Calculated properties

When CaOCl (C2/m) is calculated with HSE06+D3, the calculated band gap is 5.16 eV. We ran BLYP on the (001) facet of Ag3Te2 (P-42_1m, #113) (15.4 Å thick) (remark: doubtful: it includes the strain energy of another functional's geometry) and found that its surface energy is 0.11 J/m2. When the (100) facet of Sb4SeTe5 (Imm2, #44) (4.3 Å thick) is calculated with GGA-PBEsol, the surface energy is 0.21 J/m2. When the (100) facet of β-GaAgO2 (8.2 Å thick) is calculated with DFT-LDA (remark: doubtful: it includes the strain energy of another functional's geometry), the surface energy is 1.12 J/m2.